{"formula": "In2Ga3Al2N7", "sg": "Cm", "case": "C substituting for N (next to 3 Al and 1 Ga), 1 in 21", "xc": "HSE06", "calculated gap between filled and empty levels [eV]": 1.112, "net spin moment of the cell [μB]": 1, "largest spin moment on one atom [μB]": 0.461}
{"formula": "Sn₂Si₉C", "sg": "P3m1", "case": "neutral point defect Siᵢ, 36-atom cell, chemical potentials of the pure elements", "xc": "TM", "remark": "doubtful: it includes the strain energy of another functional's geometry", "formation energy [eV]": 1.62}
{"formula": "HfNb₂VN₄", "sg": "P3m1", "case": "neutral point defect Vac_N (next to 3 Hf, 1 N and 3 V), 32-atom cell, chemical potentials of the pure elements", "xc": "PET-OMat-S (machine-learned potential)", "formation energy [eV]": 2.17}
{"formula": "ordered Mg₀.₂₅Zn₀.₇₅S₀.₇₅Se₀.₂₅(112̄0) slab", "sg": "P3m1", "case": "slab thickness = 7.8 Å", "xc": "HSE06", "calculated smallest direct gap [eV]": 3.592}
{"formula": "InGa7Se5S3", "sg": "P3m1", "case": "neutral S vacancy (site 2 of 3), 48-atom cell, from the pure elements", "xc": "SCAN+rVV10", "remark": "doubtful: it includes the strain energy of another functional's geometry", "formation energy [eV]": 2.22}
{"formula": "ordered Cs₀.₂₅Rb₀.₇₅AuO", "sg": "Imm2", "xc": "r2SCAN", "shear modulus (Hill average) [GPa]": 11.94, "Young's modulus (Hill average) [GPa]": 31.51, "energy of mixing from RbAuO and CsAuO in the I4/mmm structure [meV/atom]": 5.823, "Poisson's ratio (Hill average)": 0.320, "longitudinal speed of sound in a polycrystal [km/s]": 2.555, "transverse speed of sound in a polycrystal [km/s]": 1.315}
{"formula": "GaAl₅As₄Sb₂", "sg": "P2", "case": "point defect Sn_Al (site 1 of 3), 1/10 substitution", "xc": "r2SCAN", "lattice constant a [Å]": 5.908, "lattice constant b [Å]": 5.872, "lattice constant c [Å]": 9.256, "mean distance from the doped site to its 4 nearest neighbours [Å]": 2.731, "change in volume per atom [%]": 2.410}
{"formula": "ordered HfAs₀.₅P₀.₅", "sg": "P6₃/mmc", "case": "neutral point defect V_As, 32-atom cell, chemical potentials of the pure elements", "xc": "SevenNet-l3i5 (machine-learned potential)", "formation energy [eV]": 3.37}
{"formula": "HfMo₂Ga₂", "case": "(100) surface slab, ~10 Å thick, indexed on the ordered crystal's axes, outermost Ga replaced by Sn", "xc": "BEEF-vdW", "work function [eV]": 4.59}
{"formula": "Hf₅Ga₆", "sg": "Cmmm", "case": "neutral point defect V_Hf (site 2 of 3), 44-atom simulation cell", "xc": "PBEsol", "density of states within about 0.4 eV of the Fermi level [states/eV per atom]": 0.514}
{"formula": "Zr₂NiS₄(010) slab", "sg": "Cm", "case": "slab thickness = 7.3 Å", "xc": "r2SCAN", "ionization energy [eV]": 4.78}
{"formula": "SrMg₄AgZn₂", "sg": "R3̄m", "xc": "PET-MAD-S 1.6 (machine-learned potential)", "formation energy [eV per atom]": -0.09}